PbBrI (space group Pnma, no. 62) / r2SCAN / volume per atom: 36.0 Å^3/atom